Calculations on neutral antisite Nb on the Ti sublattice (site 2 of 2) in triclinic Ti₂NbVO₈ in P1 (36 atoms/cell) with LDA (remark: doubtful: the moment doesn't fit the electron count, so bands are partly filled on this k-mesh) yield a total spin magnetic moment of the cell of 5.698 μB and a maximum local spin moment of 1.115 μB.

With PBEsol+D3(BJ), we obtain for C substituting for N (next to 4 Ga) in tetragonal InGa₄N₅ in I4̄ (on 1 of 15 sublattice sites) (remark: doubtful) a total spin magnetic moment of the cell of 0.173 μB and a maximum local spin moment of 0.055 μB.

With r2SCAN, we obtain for a neutral missing Cl atom (4-fold site) in orthorhombic KSn₂Cl₅ in Fmmm (32 atoms/cell) (remark: doubtful: the cell's symmetry or starting geometry may have kept it from a lower structure) a total spin magnetic moment of the cell of 1 μB and a maximum local spin moment of 0.068 μB.

With r2SCAN, we obtain for a neutral missing Cd atom in cubic ZnCd₃O₄ in P4̄3m (32 atoms/cell) a total spin magnetic moment of the cell of 2 μB and a maximum local spin moment of 0.278 μB.

Calculations on a neutral missing Be atom in trigonal BeMg₂S₂Se in P3m1 (24 atoms/cell) with MS2 yield a total spin magnetic moment of the cell of 2 μB and a maximum local spin moment of 0.341 μB.

Calculations on Br substituting for S in rhombohedral Al₂CS in R3m (on 1 of 7 sublattice sites) with HSE06 (remark: doubtful) yield a total spin magnetic moment of the cell of 0.250 μB and a maximum local spin moment of 0.006 μB.

With PBEsol, we obtain for a neutral missing Ga atom (site 6 of 6) in monoclinic Ga₆P₅As in Cm (36 atoms/cell) (remark: doubtful) a total spin magnetic moment of the cell of 0.316 μB and a maximum local spin moment of 0.033 μB.

Calculations on a neutral missing O atom (6-fold site) in tetragonal Sr₂ZrTiO₆ in I4/m (30 atoms/cell) with PBEsol (remark: doubtful) yield a total spin magnetic moment of the cell of 0.385 μB and a maximum local spin moment of 0.053 μB.

Calculations on Se substituting for Cl (site 2 of 4) in BaMgF2Cl2 in Cm (1 in 8) with r2SCAN yield a total spin magnetic moment of the cell of 1 μB and a maximum local spin moment of 0.456 μB.

Calculations on a neutral missing O atom (site 1 of 4) in orthorhombic divanadium pentoxide (V₂O₅) in Pnma (28 atoms/cell) with r2SCAN yield a total spin magnetic moment of the cell of 2 μB and a maximum local spin moment of 0.811 μB.

Calculations on Sb substituting for Ge in monoclinic Li₂CaGeSO₃ in Cm (on 1 of 4 sublattice sites) with PBEsol yield a total spin magnetic moment of the cell of 0.999 μB and a maximum local spin moment of 0.190 μB.

With LAK, we obtain for P substituting for S (site 1 of 5) in trigonal Sn₃S₅Se in P3m1 (on 1 of 20 sublattice sites) a total spin magnetic moment of the cell of 1 μB and a maximum local spin moment of 0.292 μB.

With PBEsol, we obtain for Fe substituting for Si in monoclinic Al₂GeSiO₇ in Cm (on 1 of 4 sublattice sites) a total spin magnetic moment of the cell of 4 μB and a maximum local spin moment of 2.661 μB.

With r²SCAN+rVV10, we obtain for a neutral missing Y atom (site 2 of 3) in orthorhombic Y₃Sc₄InN₈ in Pmmm (32 atoms/cell) (remark: doubtful: the moment doesn't fit the electron count, so bands are partly filled on this k-mesh) a total spin magnetic moment of the cell of 2.88 μB and a maximum local spin moment of 0.424 μB.

Calculations on Sb substituting for Ge (site 1 of 2) in monoclinic Ge₃Si₃N₈ in C2 (on 1 of 6 sublattice sites) with r2SCAN yield a total spin magnetic moment of the cell of 1 μB and a maximum local spin moment of 0.151 μB.

With HSE06, we obtain for N substituting for C (site 2 of 3) in moissanite-6H (carborundum) (N doping level: 4.17%) (remark: doubtful) a total spin magnetic moment of the cell of 0.500 μB and a maximum local spin moment of 0.008 μB.

Calculations on neutral antisite Al on the Co sublattice in rhombohedral cobalt monoaluminide (CoAl) in R3̄m (32 atoms/cell) with PBEsol (remark: doubtful) yield a total spin magnetic moment of the cell of 7.82 μB.

With PBEsol, we obtain for N substituting for O in tetragonal Cu₂CaO₂ in I4₁/amd (N doping level: 12.5%) a total spin magnetic moment of the cell of 1 μB and a maximum local spin moment of 0.213 μB.

Calculations on a neutral missing Mg atom (next to 1 S and 3 Se) in trigonal MgZnSSe in P3m1 (48 atoms/cell) with AM05 (remark: doubtful: the moment doesn't fit the electron count, so bands are partly filled on this k-mesh) yield a total spin magnetic moment of the cell of 0.918 μB and a maximum local spin moment of 0.204 μB.

With LDA, we obtain for Cl substituting for O (next to 4 Ti) in orthorhombic Hf₃Ti₃N₄O₆ in Amm2 (Cl doping level: 16.7%) a total spin magnetic moment of the cell of 1 μB and a maximum local spin moment of 0.455 μB.

Calculations on P substituting for Te in a sheet of WTe2 (1 in 24) with PBEsol (remark: doubtful: the moment doesn't fit the electron count, so bands are partly filled on this k-mesh) yield a total spin magnetic moment of the cell of 0.885 μB and a maximum local spin moment of 0.072 μB.

With PBEsol, we obtain for P substituting for S in Li2S in Immm (under +3.6% of biaxial strain in the (110) plane, 1 in 8) a total spin magnetic moment of the cell of 1 μB and a maximum local spin moment of 0.568 μB.

With PBEsol, we obtain for a neutral F vacancy in Tl2SiF6 in Fm-3m (36-atom cell) a total spin magnetic moment of the cell of 1 μB and a maximum local spin moment of 0.052 μB.

Calculations on As substituting for Te in Mo2S3Te in P3m1 (1 in 4) with LDA (remark: doubtful) yield a total spin magnetic moment of the cell of 0.000 μB and a maximum local spin moment of 0.000 μB.

With PBE, we obtain for a neutral missing S atom in tetragonal ReSTe in I4̄m2 (24 atoms/cell) (remark: doubtful) a total spin magnetic moment of the cell of 0.258 μB and a maximum local spin moment of 0.247 μB.

With PBE, we obtain for O substituting for F (site 1 of 3) in Na3Ag2F5 in Immm (20% O) (remark: doubtful) a total spin magnetic moment of the cell of 0.388 μB and a maximum local spin moment of 0.231 μB.

Calculations on Hg substituting for Al (site 1 of 2) in trigonal InGa₃Al₂N₆ in P3m1 (on 1 of 6 sublattice sites) with PBEsol (remark: doubtful: the moment doesn't fit the electron count, so bands are partly filled on this k-mesh) yield a total spin magnetic moment of the cell of 0.752 μB and a maximum local spin moment of 0.089 μB.

With revPBE, we obtain for Al substituting for Ge in scheelite-type hafnium germanate (on 1 of 4 sublattice sites) a total spin magnetic moment of the cell of 1 μB and a maximum local spin moment of 0.126 μB.

With LDA, we obtain for Cl substituting for Se (site 2 of 2) in trigonal Cd₅HgSe₂Te₄ in P3m1 (on 1 of 6 sublattice sites) (remark: doubtful: the moment doesn't fit the electron count, so bands are partly filled on this k-mesh) a total spin magnetic moment of the cell of 0.542 μB and a maximum local spin moment of 0.095 μB.

With LDA, we obtain for Sb substituting for Se (site 3 of 3) in monoclinic Cd₂SeTe in Cm (Sb doping level: 16.7%) (remark: doubtful) a total spin magnetic moment of the cell of 0.000 μB and a maximum local spin moment of 0.000 μB.

With PBE+D3, we obtain for N substituting for O (6-fold site) in hexagonal lanthanum sesquioxide in P3̄m1 (on 1 of 18 sublattice sites) a total spin magnetic moment of the cell of 1 μB and a maximum local spin moment of 0.530 μB.

Calculations on Cl substituting for S in Mo2SSe3 in P-6m2 (1 in 6) with PBE+D3(BJ) (remark: doubtful: the moment doesn't fit the electron count, so bands are partly filled on this k-mesh) yield a total spin magnetic moment of the cell of 0.841 μB and a maximum local spin moment of 0.194 μB.